At the DFT-PBEsol level, C impurity at the coincidence interface of (111)-oriented Cu and (110)-oriented Mo (1.11 nm² of interface per solute atom, supercell with 10:8 surface cells, rotation angle 5.3°, in-plane strains in Mo of 0.3% and -1.7%) (remark: not checked against measurements; an idealized interface, with no sites tried inside the Mo) shows a solute trapping energy at the most stable trap site relative to an interstitial site in bulk Cu, negative if trapped of -1.96 eV.
According to DFT-r2SCAN, N solute atom in the Σ7 (321)/[-111] symmetric tilt GB in face-centred cubic Cu (0.96 nm² per solute atom) (remark: this method missed its lab check) has a solute trapping energy at the most stable trap site relative to an interstitial site in bulk Cu, negative if trapped of -0.58 eV.
According to RPBE, H at the coincidence interface of Cu(111) with N-terminated WC-type TaN(0001) (one solute atom per 0.66 nm², matched at 4:3 surface cells, rotated by 30°, TaN strained by -0.6% and -0.6%) (remark: not checked against measurements; an idealized interface, with no sites tried inside the TaN) has a solute trapping energy at the most stable trap site relative to an interstitial site in bulk Cu, negative if trapped of -0.58 eV.